Computed values

GGA-PBE gives Fe$_{2}$VSn (I4/mmm) a total magnetic moment per atom of 0.00 Bohr magnetons per atom.